Simulation summary

We ran r2SCAN+rVV10 on WOI$_{3}$ in P4$_{2}$/mnm and found that its formation enthalpy is -0.77 eV/atom.
We ran GGA-PBE on samarium sulfide (SmS) in Fm$\bar{3}$m (remark: 4f moments left out) and found that its net magnetization is 0.00 Bohr magnetons per atom.